Relaxed structures from a DFT study of the reaction N2H4 → NHNH2* + H* (dissociative adsorption) on bare monoclinic HfO2(-111)

They can include metastable forms, forms that only their symmetry keeps from distorting, and reference structures, such as a clean host or a free molecule. Many lattices were held, and may come from another functional. Learned potentials proposed many of the starting structures, and made any amorphous part.

A slab (4 H, 36 Hf, 2 N and 72 O atoms), relaxed in r2SCAN+rVV10 with the first 36 atoms held:
114
Lattice="11.8704 0 0 -4.9449 11.0328 0 0 0 25" pbc="T T F"
O 7.925 3.174 6
O 2.319 6.852 6
O -3.286 10.529 6
O 10.59 0.415 6.448
O 4.985 4.093 6.448
O -0.62 7.771 6.448
O 4.385 0.5 6.553
O -1.22 4.177 6.553
O 5.045 7.855 6.553
O 8.164 0.628 6.949
Hf 9.442 2.306 6.904
O 2.559 4.306 6.949
Hf 3.837 5.984 6.904
O -3.046 7.983 6.949
Hf -1.768 9.662 6.904
O 1.771 1.988 7.136
O 8.036 5.665 7.136
O 2.431 9.343 7.136
Hf 3.791 2.556 7.16
Hf -1.815 6.234 7.16
Hf 4.451 9.911 7.16
Hf 6.25 0.095 7.445
Hf 0.579 0.316 7.425
Hf 0.645 3.773 7.445
Hf 6.844 3.994 7.425
Hf 6.91 7.45 7.445
Hf 1.239 7.671 7.425
O 5.826 2.099 7.943
O 0.221 5.776 7.943
O 6.486 9.454 7.943
O -0.571 2.208 8.154
O 5.695 5.886 8.154
O 0.089 9.564 8.154
O 8.513 3.061 8.492
O 2.908 6.738 8.492
O -2.697 10.416 8.492
O 3.732 2.904 9.131
O -1.854 6.581 9.125
O 4.391 10.229 9.126
O 6.626 0.181 9.492
O 1.041 3.867 9.507
O 7.288 7.536 9.498
O 0.229 0.261 9.73
O 6.489 3.941 9.723
O 0.886 7.617 9.728
Hf 5.476 2.026 10.016
Hf -0.099 5.706 10.037
Hf 6.136 9.376 10.033
O 4.201 0.427 10.183
O -1.377 4.102 10.173
O 4.881 7.776 10.243
Hf -0.278 2.246 10.267
Hf 5.981 5.911 10.287
Hf 0.366 9.596 10.261
Hf 8.549 3.535 10.476
Hf 2.933 7.209 10.527
Hf -2.68 10.888 10.502
O 9.651 1.671 10.564
O 4.032 5.359 10.586
O -1.572 9.025 10.592
Hf 8.37 0.089 10.714
Hf -2.844 7.427 10.725
Hf 2.757 3.775 10.768
O 1.762 1.834 11.049
O 8.059 5.508 11
O 2.4 9.193 11.035
O 7.224 1.936 11.25
O 1.639 5.635 11.306
O -4.013 9.264 11.285
O 4.505 2.872 11.619
O -1.13 6.515 11.626
O 5.171 10.26 11.631
O -0.25 2.739 12.277
O 6.034 6.244 12.302
O 0.392 10.137 12.263
O 8.846 3.573 12.595
O -2.439 10.898 12.629
O 8.026 0.023 12.767
O 2.4 3.683 12.845
O -3.204 7.342 12.811
O 3.277 7.36 12.767
Hf 1.415 1.79 13.333
Hf 7.612 2 13.306
Hf 7.746 5.389 13.271
Hf 2.002 9.192 13.295
Hf -3.681 9.331 13.334
Hf 2.062 5.735 13.431
O 0.816 7.518 13.399
Hf 4.492 3.164 13.58
O 6.52 3.743 13.64
Hf -1.144 6.919 13.578
Hf 5.111 10.655 13.599
O 0.197 0.108 13.65
O 5.714 1.417 13.831
Hf -1.157 3.505 13.866
O 0.144 5.205 13.921
O 6.205 8.819 13.878
Hf -0.591 10.817 13.859
Hf 5.174 6.95 14.012
O 4.027 5.115 14.08
O 9.491 1.633 14.192
O -1.81 8.943 14.214
O 3.262 1.65 14.32
O -2.289 5.34 14.294
O 3.699 9.525 14.587
O 0.339 2.604 14.777
O 6.775 6.208 14.8
O 0.865 9.868 14.775
H 3.737 8.703 15.25
N 2.5 6.614 15.633
N 3.795 7.274 15.757
H 1.769 7.223 16.004
H 2.507 5.768 16.205
H 4.087 7.232 16.73

A slab (4 H, 36 Hf, 2 N and 72 O atoms), relaxed in r2SCAN+rVV10 with the first 36 atoms held:
114
Lattice="11.8704 0 0 -4.9449 11.0328 0 0 0 25" pbc="T T F"
O 7.925 3.174 6
O 2.319 6.852 6
O -3.286 10.529 6
O 10.59 0.415 6.448
O 4.985 4.093 6.448
O -0.62 7.771 6.448
O 4.385 0.5 6.553
O -1.22 4.177 6.553
O 5.045 7.855 6.553
O 8.164 0.628 6.949
Hf 9.442 2.306 6.904
O 2.559 4.306 6.949
Hf 3.837 5.984 6.904
O -3.046 7.983 6.949
Hf -1.768 9.662 6.904
O 1.771 1.988 7.136
O 8.036 5.665 7.136
O 2.431 9.343 7.136
Hf 3.791 2.556 7.16
Hf -1.815 6.234 7.16
Hf 4.451 9.911 7.16
Hf 6.25 0.095 7.445
Hf 0.579 0.316 7.425
Hf 0.645 3.773 7.445
Hf 6.844 3.994 7.425
Hf 6.91 7.45 7.445
Hf 1.239 7.671 7.425
O 5.826 2.099 7.943
O 0.221 5.776 7.943
O 6.486 9.454 7.943
O -0.571 2.208 8.154
O 5.695 5.886 8.154
O 0.089 9.564 8.154
O 8.513 3.061 8.492
O 2.908 6.738 8.492
O -2.697 10.416 8.492
O 3.734 2.901 9.129
O -1.862 6.581 9.126
O 4.4 10.248 9.127
O 6.637 0.183 9.494
O 1.034 3.861 9.5
O 7.291 7.541 9.498
O 0.228 0.265 9.726
O 6.491 3.947 9.73
O 0.888 7.617 9.733
Hf 5.484 2.029 10.019
Hf -0.108 5.701 10.034
Hf 6.147 9.38 10.027
O 4.211 0.428 10.167
O -1.388 4.105 10.171
O 4.872 7.785 10.21
Hf -0.285 2.247 10.27
Hf 5.977 5.928 10.293
Hf 0.371 9.598 10.264
Hf 8.539 3.55 10.494
Hf 2.93 7.195 10.508
Hf -2.67 10.898 10.496
O 9.647 1.679 10.581
O 4.036 5.35 10.581
O -1.559 9.025 10.6
Hf 8.375 0.094 10.722
Hf -2.843 7.429 10.732
Hf 2.756 3.765 10.754
O 1.755 1.837 11.045
O 8.024 5.524 11.036
O 2.427 9.189 11.033
O 7.223 1.934 11.263
O 1.621 5.604 11.293
O -3.987 9.282 11.271
O 4.504 2.869 11.624
O -1.13 6.512 11.626
O 5.178 10.248 11.63
O -0.25 2.761 12.277
O 6.01 6.395 12.303
O 0.432 10.154 12.255
O 8.839 3.584 12.608
O -2.367 10.928 12.617
O 3.247 7.262 12.67
O 8.045 0.028 12.801
O 2.4 3.68 12.832
O -3.178 7.373 12.826
Hf 1.42 1.803 13.339
Hf 7.624 2.019 13.314
Hf 7.661 5.473 13.344
Hf 2.089 9.154 13.257
Hf -3.594 9.373 13.317
Hf 2.038 5.7 13.403
O 0.83 7.513 13.405
O 0.226 0.131 13.607
Hf 4.481 3.194 13.585
O 6.504 3.78 13.632
Hf -1.143 6.919 13.577
Hf 5.128 10.62 13.591
O 5.732 1.451 13.871
Hf -1.18 3.507 13.863
O 0.115 5.203 13.93
Hf 5.082 7.207 13.927
O 6.361 8.858 13.862
Hf -0.511 10.822 13.862
O 3.973 5.143 14.11
O 9.485 1.623 14.219
O -1.733 8.962 14.223
O 3.278 1.665 14.326
O -2.332 5.366 14.31
O 3.921 9.12 14.304
O 0.334 2.619 14.776
O 6.614 6.295 14.803
O 0.994 9.874 14.758
H 2.068 7.73 15.623
N 2.425 6.769 15.651
N 3.835 6.844 15.983
H 4.157 5.89 16.125
H 1.909 6.299 16.396
H 3.977 7.401 16.824

A slab (4 H, 36 Hf, 2 N and 72 O atoms), relaxed in r2SCAN+rVV10 with the first 36 atoms held:
114
Lattice="11.8704 0 0 -4.9449 11.0328 0 0 0 25" pbc="T T F"
O 7.925 3.174 6
O 2.319 6.852 6
O -3.286 10.529 6
O 10.59 0.415 6.448
O 4.985 4.093 6.448
O -0.62 7.771 6.448
O 4.385 0.5 6.553
O -1.22 4.177 6.553
O 5.045 7.855 6.553
O 8.164 0.628 6.949
Hf 9.442 2.306 6.904
O 2.559 4.306 6.949
Hf 3.837 5.984 6.904
O -3.046 7.983 6.949
Hf -1.768 9.662 6.904
O 1.771 1.988 7.136
O 8.036 5.665 7.136
O 2.431 9.343 7.136
Hf 3.791 2.556 7.16
Hf -1.815 6.234 7.16
Hf 4.451 9.911 7.16
Hf 6.25 0.095 7.445
Hf 0.579 0.316 7.425
Hf 0.645 3.773 7.445
Hf 6.844 3.994 7.425
Hf 6.91 7.45 7.445
Hf 1.239 7.671 7.425
O 5.826 2.099 7.943
O 0.221 5.776 7.943
O 6.486 9.454 7.943
O -0.571 2.208 8.154
O 5.695 5.886 8.154
O 0.089 9.564 8.154
O 8.513 3.061 8.492
O 2.908 6.738 8.492
O -2.697 10.416 8.492
O 3.734 2.9 9.128
O -1.866 6.576 9.127
O 4.398 10.243 9.128
O 6.636 0.18 9.495
O 1.033 3.859 9.498
O 7.291 7.539 9.499
O 0.229 0.264 9.727
O 6.492 3.948 9.729
O 0.888 7.619 9.73
Hf 5.486 2.028 10.019
Hf -0.109 5.701 10.032
Hf 6.146 9.378 10.028
O 4.213 0.429 10.177
O -1.385 4.106 10.185
O 4.873 7.783 10.215
Hf -0.284 2.243 10.27
Hf 5.977 5.927 10.294
Hf 0.372 9.597 10.265
Hf 8.539 3.548 10.494
Hf 2.929 7.199 10.509
Hf -2.67 10.895 10.498
O 9.644 1.676 10.573
O 4.035 5.351 10.583
O -1.563 9.027 10.59
Hf 8.375 0.089 10.725
Hf -2.842 7.431 10.734
Hf 2.756 3.765 10.75
O 1.759 1.837 11.045
O 8.025 5.522 11.041
O 2.423 9.188 11.041
O 7.225 1.933 11.261
O 1.619 5.606 11.283
O -3.989 9.278 11.274
O 4.507 2.874 11.618
O -1.115 6.536 11.625
O 5.182 10.252 11.628
O -0.258 2.723 12.281
O 6.008 6.388 12.309
O 0.415 10.12 12.265
O 8.843 3.58 12.609
O -2.38 10.927 12.62
O 3.232 7.263 12.678
O 8.042 0.023 12.8
O 2.402 3.676 12.833
O -3.176 7.365 12.827
Hf 1.421 1.793 13.34
Hf 7.626 2.012 13.313
Hf 7.67 5.466 13.342
Hf 2.075 9.153 13.282
Hf -3.607 9.363 13.324
Hf 2.031 5.691 13.392
O 0.844 7.5 13.497
O 0.227 0.122 13.635
Hf 4.491 3.194 13.577
O 6.511 3.776 13.632
Hf -1.144 6.911 13.582
Hf 5.132 10.61 13.591
O 5.727 1.45 13.845
Hf -1.183 3.492 13.862
O 0.098 5.178 13.866
Hf 5.071 7.146 13.943
O 6.348 8.839 13.853
Hf -0.523 10.823 13.866
O 4.005 5.157 14.079
O 9.483 1.616 14.224
O -1.741 8.961 14.228
O 3.279 1.669 14.329
O -2.331 5.362 14.319
O 3.917 9.132 14.317
O 0.342 2.624 14.779
O 6.623 6.285 14.806
O 0.99 9.911 14.767
N 2.346 6.222 15.745
N 3.503 7.078 15.949
H 3.193 8.049 15.866
H 2.612 5.294 16.069
H 1.559 6.546 16.308
H 3.878 6.943 16.886

A slab (4 H, 36 Hf, 2 N and 72 O atoms), relaxed in r2SCAN+rVV10 with the first 36 atoms held:
114
Lattice="11.8704 0 0 -4.9449 11.0328 0 0 0 25" pbc="T T F"
O 7.924 3.174 6
O 2.319 6.852 6
O -3.286 10.529 6
O 10.59 0.416 6.448
O 4.985 4.093 6.448
O -0.62 7.771 6.448
O 4.385 0.5 6.553
O -1.22 4.177 6.553
O 5.045 7.855 6.553
O 8.164 0.628 6.949
Hf 9.442 2.306 6.904
O 2.559 4.306 6.949
Hf 3.837 5.984 6.904
O -3.046 7.983 6.949
Hf -1.768 9.662 6.904
O 1.771 1.988 7.136
O 8.036 5.665 7.136
O 2.431 9.343 7.136
Hf 3.79 2.556 7.16
Hf -1.815 6.234 7.16
Hf 4.451 9.911 7.16
Hf 6.25 0.095 7.445
Hf 0.579 0.316 7.425
Hf 0.645 3.773 7.445
Hf 6.844 3.994 7.425
Hf 6.91 7.45 7.445
Hf 1.239 7.671 7.425
O 5.826 2.098 7.943
O 0.221 5.776 7.943
O 6.486 9.454 7.943
O -0.571 2.208 8.154
O 5.695 5.886 8.154
O 0.09 9.564 8.154
O 8.513 3.06 8.492
O 2.908 6.738 8.492
O -2.697 10.416 8.492
O 3.741 2.895 9.132
O -1.864 6.586 9.133
O 4.395 10.262 9.122
O 6.635 0.186 9.497
O 1.033 3.864 9.495
O 7.296 7.526 9.498
O 0.227 0.269 9.726
O 6.499 3.943 9.731
O 0.89 7.62 9.73
Hf 5.489 2.021 10.03
Hf -0.124 5.706 10.03
Hf 6.146 9.385 10.042
O 4.215 0.431 10.2
O -1.399 4.113 10.159
O 4.877 7.779 10.192
Hf -0.289 2.246 10.266
Hf 5.984 5.921 10.267
Hf 0.381 9.602 10.27
Hf 8.54 3.547 10.496
Hf 2.934 7.219 10.494
Hf -2.677 10.877 10.497
O 9.651 1.685 10.608
O 4.032 5.354 10.566
O -1.552 9.027 10.585
Hf 8.382 0.074 10.745
Hf 2.771 3.768 10.731
Hf -2.842 7.445 10.751
O 1.767 1.839 11.031
O 2.418 9.197 11.044
O 8.032 5.525 11.056
O -3.969 9.271 11.247
O 7.224 1.927 11.28
O 1.613 5.6 11.279
O 4.521 2.894 11.643
O 5.118 10.205 11.61
O -1.095 6.548 11.656
O -0.211 2.854 12.248
O 5.991 6.348 12.281
O 0.424 10.094 12.28
O 8.835 3.59 12.62
O 3.218 7.253 12.615
O -2.349 10.933 12.631
O 2.436 3.686 12.825
O -3.176 7.391 12.846
O 8.046 0.015 12.855
O 0.171 0.167 13.212
Hf 1.434 1.783 13.245
Hf 7.611 2.026 13.326
Hf 7.674 5.486 13.345
Hf 2.001 5.685 13.328
Hf 2.084 9.145 13.339
Hf -3.611 9.403 13.361
Hf 4.466 3.232 13.611
Hf -1.138 6.919 13.62
O 0.879 7.474 13.609
Hf 5.126 10.589 13.623
O 6.492 3.811 13.664
O 6.318 8.824 13.668
O 5.698 1.492 13.844
Hf -1.19 3.484 13.844
Hf 5.06 7.17 13.839
O 0.115 5.151 13.93
Hf -0.512 10.835 13.862
O 9.463 1.652 14.238
O 3.862 5.284 14.226
O -1.703 8.957 14.232
O 3.26 1.691 14.319
O -2.331 5.371 14.321
O 3.928 9.02 14.343
O 0.278 2.446 14.753
O 6.607 6.354 14.779
O 1.003 9.96 14.778
H -0.217 0.801 15.49
N -4.269 10.019 15.667
N 6.406 10.852 15.678
H 7.316 9.086 15.968
H -3.59 10.37 16.342
H 5.976 10.823 16.601

A slab (4 H, 36 Hf, 2 N and 72 O atoms), relaxed in r2SCAN+rVV10 with the first 36 atoms held:
114
Lattice="11.8704 0 0 -4.9449 11.0328 0 0 0 25" pbc="T T F"
O 7.925 3.174 6
O 2.319 6.852 6
O -3.286 10.529 6
O 10.59 0.415 6.448
O 4.985 4.093 6.448
O -0.62 7.771 6.448
O 4.385 0.5 6.553
O -1.22 4.177 6.553
O 5.045 7.855 6.553
O 8.164 0.628 6.949
Hf 9.442 2.306 6.904
O 2.559 4.306 6.949
Hf 3.837 5.984 6.904
O -3.046 7.983 6.949
Hf -1.768 9.662 6.904
O 1.771 1.988 7.136
O 8.036 5.665 7.136
O 2.431 9.343 7.136
Hf 3.791 2.556 7.16
Hf -1.815 6.234 7.16
Hf 4.451 9.911 7.16
Hf 6.25 0.095 7.445
Hf 0.579 0.316 7.425
Hf 0.645 3.773 7.445
Hf 6.844 3.994 7.425
Hf 6.91 7.45 7.445
Hf 1.239 7.671 7.425
O 5.826 2.099 7.943
O 0.221 5.776 7.943
O 6.486 9.454 7.943
O -0.571 2.208 8.154
O 5.695 5.886 8.154
O 0.089 9.564 8.154
O 8.513 3.061 8.492
O 2.908 6.738 8.492
O -2.697 10.416 8.492
O 3.74 2.898 9.13
O -1.877 6.567 9.132
O 4.398 10.252 9.125
O 6.634 0.177 9.5
O 1.027 3.868 9.497
O 7.298 7.536 9.499
O 0.212 0.262 9.733
O 6.499 3.946 9.725
O 0.894 7.627 9.728
Hf 5.483 2.023 10.022
Hf -0.121 5.709 10.016
Hf 6.167 9.377 10.035
O 4.219 0.43 10.22
O -1.384 4.105 10.216
O 4.878 7.779 10.174
Hf -0.266 2.245 10.298
Hf 5.977 5.92 10.268
Hf 0.353 9.61 10.301
Hf 8.541 3.543 10.494
Hf 2.943 7.2 10.468
Hf -2.698 10.897 10.508
O 9.65 1.672 10.603
O 4.037 5.35 10.588
O -1.574 9.033 10.558
Hf 8.378 0.087 10.717
Hf 2.75 3.733 10.752
Hf -2.851 7.461 10.759
O 1.771 1.846 11.008
O 2.42 9.186 11.049
O 8.022 5.522 11.054
O 7.222 1.924 11.264
O 1.623 5.606 11.27
O -3.984 9.289 11.287
O 4.531 2.905 11.625
O -1.08 6.587 11.61
O 5.125 10.182 11.621
O -0.235 2.733 12.311
O 6.011 6.421 12.283
O 0.407 10.017 12.342
O 8.801 3.58 12.613
O 3.219 7.282 12.594
O -2.33 10.925 12.606
O 2.426 3.681 12.847
O -3.187 7.37 12.849
O 3.072 11.02 12.818
Hf 2.132 9.084 13.21
Hf 7.59 1.987 13.314
Hf 7.686 5.476 13.327
Hf 2.029 5.686 13.313
O 0.158 0.155 13.394
Hf -3.534 9.391 13.445
Hf 1.356 1.81 13.546
Hf 4.497 3.262 13.576
Hf -1.1 6.867 13.57
Hf 5.125 10.594 13.567
O 6.502 3.786 13.659
O 5.706 1.413 13.828
Hf -1.24 3.519 13.831
O 0.115 5.142 13.77
O 0.961 7.468 13.767
Hf 5.108 7.181 13.875
O 6.384 8.882 13.917
Hf -0.695 10.863 13.895
O -1.497 8.802 14.056
O 9.46 1.592 14.198
O 3.894 5.314 14.204
O 3.343 1.78 14.293
O -2.332 5.358 14.317
O 3.918 9.035 14.303
O 6.609 6.295 14.776
O 0.214 2.713 14.874
O 1.002 9.955 14.903
N -2.674 10.494 15.242
H 0.769 9.186 15.437
N 1.543 0.643 15.594
H 0.622 0.447 15.978
H -2.505 9.898 16.053
H 2.054 1.233 16.245

A slab (4 H, 36 Hf, 2 N and 72 O atoms), relaxed in r2SCAN+rVV10 with the first 36 atoms held:
114
Lattice="11.8704 0 0 -4.9449 11.0328 0 0 0 25" pbc="T T F"
O 7.925 3.174 6
O 2.319 6.852 6
O -3.286 10.529 6
O 10.59 0.415 6.448
O 4.985 4.093 6.448
O -0.62 7.771 6.448
O 4.385 0.5 6.553
O -1.22 4.177 6.553
O 5.045 7.855 6.553
O 8.164 0.628 6.949
Hf 9.442 2.306 6.904
O 2.559 4.306 6.949
Hf 3.837 5.984 6.904
O -3.046 7.983 6.949
Hf -1.768 9.662 6.904
O 1.771 1.988 7.136
O 8.036 5.665 7.136
O 2.431 9.343 7.136
Hf 3.791 2.556 7.16
Hf -1.815 6.234 7.16
Hf 4.451 9.911 7.16
Hf 6.25 0.095 7.445
Hf 0.579 0.316 7.425
Hf 0.645 3.773 7.445
Hf 6.844 3.994 7.425
Hf 6.91 7.45 7.445
Hf 1.239 7.671 7.425
O 5.826 2.099 7.943
O 0.221 5.776 7.943
O 6.486 9.454 7.943
O -0.571 2.208 8.154
O 5.695 5.886 8.154
O 0.089 9.564 8.154
O 8.513 3.061 8.492
O 2.908 6.738 8.492
O -2.697 10.416 8.492
O 3.738 2.888 9.129
O -1.876 6.579 9.133
O 4.398 10.249 9.13
O 6.635 0.178 9.503
O 1.03 3.863 9.494
O 7.3 7.534 9.503
O 0.22 0.264 9.728
O 6.498 3.944 9.731
O 0.896 7.632 9.731
Hf 5.487 2.018 10.027
Hf -0.126 5.712 10.015
Hf 6.168 9.376 10.042
O 4.216 0.428 10.221
O -1.392 4.109 10.187
O 4.881 7.782 10.185
Hf -0.284 2.247 10.266
Hf 5.987 5.923 10.272
Hf 0.357 9.614 10.313
Hf 8.538 3.542 10.501
Hf 2.94 7.207 10.472
Hf -2.694 10.874 10.498
O 9.645 1.673 10.585
O 4.039 5.354 10.573
O -1.572 9.031 10.56
Hf 8.38 0.086 10.728
Hf 2.766 3.759 10.73
Hf -2.854 7.46 10.777
O 1.756 1.839 11.035
O 8.028 5.519 11.057
O 2.424 9.189 11.056
O 7.22 1.917 11.275
O 1.623 5.612 11.263
O -3.983 9.287 11.291
O 4.526 2.9 11.625
O -1.082 6.573 11.617
O 5.145 10.208 11.632
O -0.254 2.754 12.263
O 6.008 6.405 12.284
O 0.411 10.03 12.349
O 8.814 3.56 12.617
O 3.222 7.278 12.595
O -2.348 10.939 12.6
O 2.439 3.694 12.806
O 3.077 11.021 12.83
O -3.193 7.358 12.866
Hf 2.124 9.084 13.221
Hf 1.396 1.805 13.307
Hf 7.585 1.986 13.327
Hf 7.696 5.465 13.338
Hf 2.032 5.684 13.317
O 0.188 0.147 13.477
Hf -3.531 9.401 13.494
Hf 4.483 3.242 13.586
O 6.492 3.779 13.642
Hf -1.097 6.845 13.576
Hf 5.134 10.583 13.591
O 5.675 1.428 13.85
O 0.13 5.117 13.798
O 0.958 7.457 13.756
Hf -1.206 3.467 13.855
Hf 5.112 7.17 13.878
O 6.378 8.864 13.901
Hf -0.719 10.858 13.925
O -1.479 8.801 13.986
O 9.469 1.591 14.208
O 3.889 5.296 14.203
O 3.265 1.759 14.283
O -2.319 5.325 14.321
O 3.916 9.031 14.305
O 0.311 2.589 14.762
O 6.61 6.28 14.777
O 1.018 9.971 14.895
N -2.61 10.402 15.318
H 0.859 9.283 15.55
H 0.759 0.51 15.871
H -2.305 9.617 15.893
N 1.687 0.293 16.225
H 2.187 1.177 16.18

A slab (4 H, 36 Hf, 2 N and 72 O atoms), relaxed in r2SCAN+rVV10 with the first 36 atoms held:
114
Lattice="11.8704 0 0 -4.9449 11.0328 0 0 0 25" pbc="T T F"
O 7.924 3.174 6
O 2.319 6.852 6
O -3.286 10.529 6
O 10.59 0.416 6.448
O 4.985 4.093 6.448
O -0.62 7.771 6.448
O 4.385 0.5 6.553
O -1.22 4.177 6.553
O 5.045 7.855 6.553
O 8.164 0.628 6.949
Hf 9.442 2.306 6.904
O 2.559 4.306 6.949
Hf 3.837 5.984 6.904
O -3.046 7.983 6.949
Hf -1.768 9.662 6.904
O 1.771 1.988 7.136
O 8.036 5.665 7.136
O 2.431 9.343 7.136
Hf 3.79 2.556 7.16
Hf -1.815 6.234 7.16
Hf 4.451 9.911 7.16
Hf 6.25 0.095 7.445
Hf 0.579 0.316 7.425
Hf 0.645 3.773 7.445
Hf 6.844 3.994 7.425
Hf 6.91 7.45 7.445
Hf 1.239 7.671 7.425
O 5.826 2.098 7.943
O 0.221 5.776 7.943
O 6.486 9.454 7.943
O -0.571 2.208 8.154
O 5.695 5.886 8.154
O 0.09 9.564 8.154
O 8.513 3.06 8.492
O 2.908 6.738 8.492
O -2.697 10.416 8.492
O 3.738 2.886 9.13
O -1.877 6.577 9.135
O 4.395 10.246 9.128
O 6.634 0.179 9.503
O 1.029 3.862 9.495
O 7.299 7.529 9.502
O 0.218 0.263 9.728
O 6.501 3.945 9.731
O 0.895 7.632 9.731
Hf 5.486 2.018 10.027
Hf -0.127 5.714 10.016
Hf 6.169 9.375 10.042
O 4.217 0.428 10.224
O -1.389 4.109 10.196
O 4.883 7.781 10.198
Hf -0.284 2.245 10.266
Hf 5.987 5.92 10.273
Hf 0.356 9.614 10.314
Hf 8.54 3.544 10.503
Hf 2.939 7.205 10.471
Hf -2.696 10.869 10.5
O 9.643 1.677 10.583
O 4.036 5.353 10.567
O -1.572 9.027 10.557
Hf 8.377 0.089 10.723
Hf 2.764 3.758 10.73
Hf -2.857 7.463 10.783
O 1.755 1.836 11.036
O 8.032 5.521 11.066
O 2.424 9.189 11.055
O 7.22 1.921 11.277
O 1.621 5.613 11.265
O -3.988 9.28 11.293
O 4.53 2.905 11.626
O -1.081 6.577 11.621
O 5.142 10.223 11.618
O -0.255 2.732 12.274
O 6.001 6.367 12.289
O 0.409 10.023 12.354
O 8.819 3.563 12.624
O 3.219 7.274 12.598
O -2.342 10.928 12.585
O 2.432 3.689 12.804
O 3.075 11.021 12.827
O -3.185 7.368 12.878
Hf 2.12 9.082 13.22
Hf 1.402 1.784 13.31
Hf 7.586 1.988 13.33
Hf 7.695 5.466 13.348
Hf 2.028 5.676 13.318
O 0.18 0.132 13.506
Hf -3.532 9.411 13.523
Hf 4.484 3.243 13.587
Hf -1.099 6.85 13.578
Hf 5.122 10.573 13.576
O 6.498 3.779 13.667
O 5.677 1.426 13.85
O 0.126 5.111 13.806
O 0.956 7.453 13.763
O 6.334 8.848 13.81
Hf -1.197 3.452 13.865
Hf 5.104 7.17 13.864
Hf -0.716 10.852 13.938
O -1.474 8.812 14.028
O 9.461 1.592 14.22
O 3.878 5.287 14.21
O 3.267 1.768 14.282
O -2.317 5.33 14.335
O 3.902 9.033 14.319
O 0.321 2.559 14.775
O 6.608 6.299 14.785
O 1.031 9.97 14.898
N -2.486 10.633 15.355
H 0.848 9.264 15.526
H 2.038 0.422 15.781
N -3.262 9.47 15.772
H -2.677 8.792 16.248
H -4.023 9.742 16.387
